{"compound": "rhombohedral Cu5Ga3Sc2", "space_group": "R-3m, rhombohedral", "method": "r2SCAN meta-GGA", "bulk modulus B [GPa]": 114}
{"compound": "YZr2Ru3", "space_group": "P4/mmm", "method": "r2SCAN meta-GGA", "bulk modulus B [GPa]": 164}
{"compound": "monoclinic Ag2CdSSe3Si", "space_group": "Pc, monoclinic", "method": "r2SCAN meta-GGA", "bulk modulus B [GPa]": 53}
{"compound": "orthorhombic InS3Y", "space_group": "Pnma, orthorhombic", "method": "r2SCAN meta-GGA", "bulk modulus B [GPa]": 77}
{"compound": "hexagonal AlC2Cr4Ga", "space_group": "P-6m2, hexagonal", "method": "r2SCAN meta-GGA", "bulk modulus B [GPa]": 166}
{"compound": "rhombohedral Al3Hf2Mn", "space_group": "R-3m, rhombohedral", "method": "r2SCAN meta-GGA", "bulk modulus B [GPa]": 121}
{"compound": "orthorhombic CuGeTa", "space_group": "Pnma, orthorhombic", "method": "r2SCAN meta-GGA", "bulk modulus B [GPa]": 187}
{"compound": "cubic AuInMg", "space_group": "F-43m, cubic", "method": "r2SCAN meta-GGA", "bulk modulus B [GPa]": 74}
{"compound": "B19 IrW", "method": "r2SCAN meta-GGA", "bulk modulus B [GPa]": 359}
{"compound": "triclinic InNa3O3", "space_group": "P-1, triclinic", "method": "r2SCAN meta-GGA", "bulk modulus B [GPa]": 48}
{"compound": "rhombohedral B2Ca3O6", "space_group": "R-3c, rhombohedral", "method": "r2SCAN meta-GGA", "bulk modulus B [GPa]": 97}
{"compound": "perovskite CrO3Tm", "method": "r²SCAN+U", "bulk modulus B [GPa]": 215}
{"compound": "tetragonal Ga4V5Zn", "space_group": "P4/mmm, tetragonal", "method": "r2SCAN meta-GGA", "bulk modulus B [GPa]": 120}
{"compound": "K3NaMo2O8", "space_group": "C2/c", "method": "r²SCAN+rVV10", "bulk modulus B [GPa]": 34}
{"compound": "orthorhombic AsPSnZn", "space_group": "I2_12_12_1, orthorhombic", "method": "r²SCAN+rVV10", "bulk modulus B [GPa]": 70}
{"compound": "tetragonal AsIrLa", "space_group": "I4_1md, tetragonal", "method": "GGA-PBEsol", "bulk modulus B [GPa]": 128}
{"compound": "triclinic MoN2Y", "space_group": "P-1, triclinic", "method": "r2SCAN meta-GGA", "bulk modulus B [GPa]": 231}
{"compound": "hexagonal Ge2LuMn6Sn4", "space_group": "P6/mmm, hexagonal", "method": "r2SCAN meta-GGA", "bulk modulus B [GPa]": 70}
{"compound": "Hf6CN2", "space_group": "P-31m", "method": "r2SCAN meta-GGA", "bulk modulus B [GPa]": 169}
{"compound": "monoclinic LiMn3O6", "space_group": "Cm, monoclinic", "method": "r2SCAN meta-GGA", "bulk modulus B [GPa]": 138}
{"compound": "tetragonal CuTaTi", "space_group": "P4/nmm, tetragonal", "method": "r2SCAN meta-GGA", "bulk modulus B [GPa]": 158}
{"compound": "GdNi", "space_group": "Cmcm", "method": "r2SCAN meta-GGA", "bulk modulus B [GPa]": 75}
{"compound": "monoclinic Cl2NbS2", "space_group": "C2/m, monoclinic", "method": "r²SCAN+rVV10", "bulk modulus B [GPa]": 31}
{"compound": "cubic SbTc2Ti", "space_group": "Fm-3m, cubic", "method": "r²SCAN+rVV10", "bulk modulus B [GPa]": 233}
{"compound": "orthorhombic GeS3Sc4", "space_group": "Cmmm, orthorhombic", "method": "r2SCAN meta-GGA", "bulk modulus B [GPa]": 96}
{"compound": "cubic SiTc2W", "space_group": "Fm-3m, cubic", "method": "r2SCAN meta-GGA", "bulk modulus B [GPa]": 304}
{"compound": "orthorhombic BaO3Zn2", "space_group": "Immm, orthorhombic", "method": "r²SCAN+rVV10", "bulk modulus B [GPa]": 133}
{"compound": "monoclinic C3NbTi5", "space_group": "C2/m, monoclinic", "method": "r²SCAN+rVV10", "bulk modulus B [GPa]": 206}
{"compound": "rhombohedral NaSc3Se4", "space_group": "R-3m, rhombohedral", "method": "r2SCAN meta-GGA", "bulk modulus B [GPa]": 61}
{"compound": "orthorhombic In4Se3", "space_group": "Pnnm, orthorhombic", "method": "r²SCAN+rVV10", "bulk modulus B [GPa]": 34}
{"compound": "Mg3ZnS4", "space_group": "P-43m", "method": "r2SCAN meta-GGA", "bulk modulus B [GPa]": 64}
{"compound": "rhombohedral GeRh3Y2", "space_group": "R-3m, rhombohedral", "method": "r2SCAN meta-GGA", "bulk modulus B [GPa]": 148}